Calculated properties

Crystal, Space group, Theory, Result
K4V(CN)6, P21/c, r²SCAN shifted to the HSE06 gap, nb(589 nm) 1.66; refractive index at 589 nm normal to the ab plane 1.67; refractive index n along [100] at λ = 589 nm 1.68
CuPtTeO₆, "C2/c, no. 15", r²SCAN shifted to the HSE06 gap, 589 nm refractive index for polarization 21° off the c-axis 2.34; refractive index n at 27° from [100] (λ = 589 nm) 2.49; nb(589 nm) 2.56
Sc3WFe8, R3m, r²SCAN, bulk elastic modulus 137 GPa
melilite-type Sm₂Be₂GeO₇, -, r²SCAN, C11 288 GPa; C12 123 GPa; C13 96.0 GPa; C33 270 GPa; C44 79.6 GPa; C66 97.9 GPa
C12H14N2O3S, P-1, HSE06, calculated lowest direct bandgap 4.20 eV; calculated band gap with SOC 4.20 eV
Ta₂Cr₃Si, "P6₃/mmc, no. 194", r²SCAN, V/N 13.6 Å³/atom
ScPd₂Cu₃, "C2/c, no. 15", r²SCAN, lightness (L*) 77; a* (CIELAB colour) -1; CIELAB b* 1; C* 2
Rb2ThI5Br, I4mm, r²SCAN + SOC, spin splitting of the valence band 0.00 meV; valence-band spin-splitting coefficient α 0.12 eV Å; spin-splitting energy ΔE (CB) 0.00 meV
Tl₂PbNb₂O₇, "C2/m, no. 12", r²SCAN+rVV10, mean Bader basin volume V_Bader of Tl 26.1 Å³; mean Bader basin volume V_Bader of Pb 18.8 Å³; mean Bader basin volume V_Bader of Nb 8.9 Å³; mean Bader basin volume V_Bader of O 13.0 Å³
GeSi₁₅, "P1, no. 1", r²SCAN, electron effective mass me* at 8° from the (001) normal 0.30 mₑ; electron effective mass perpendicular to that direction 0.26 mₑ
C9H25NOPbSi2, P-1, r²SCAN+rVV10, electric field gradient Vzz at N -3.51 ×10²¹ V/m²; η of the EFG at N 0.14; magnitude of the N quadrupole coupling constant 1.73 MHz; position of the highest-frequency peak in the nitrogen NQR spectrum 1.36 MHz; electric field gradient Vzz at Pb -51.4 ×10²¹ V/m²; η of the EFG at Pb 0.75
PaVCl₆, "C2/m, no. 12", r²SCAN+U+rVV10, minimum vanadium–chlorine bond distance d_min 2.49 Å; minimum protactinium–chlorine bond distance d_min 2.63 Å
NiPt₉Al₂, "P4/mmm, no. 123", r²SCAN, mass density 17.7 g/cm^3
CaRh₂GaSi, "I4mm, no. 107", r²SCAN, free-carrier plasma frequency 4.55 eV; RMS Fermi velocity 6.05 ×10⁵ m/s; bulk resistivity × electron mean free path 14.7 ×10⁻¹⁶ Ω m²; minimum unscreened plasma frequency 4.05 eV; max. plasma freq. 5.43 eV; ρ0λ along the best axis 11.3 ×10⁻¹⁶ Ω m²
Mn₃Ru₄Ga, "Pmmm, no. 47", r²SCAN, spectral reflectance R(λ) at 450 nm 59 %; spectral reflectance R(λ) at 550 nm 55 %; spectral reflectance R(λ) at 633 nm 56 %; spectral reflectance R(λ) at 650 nm 56 %
Cs₂K₃IrO₆, "C2/m, no. 12", r²SCAN, b-axis electron effective mass 12 mₑ; electron effective mass in a direction tilted 12 degrees from the c axis 13 mₑ; effective electron mass at 12° to the a* axis 40 mₑ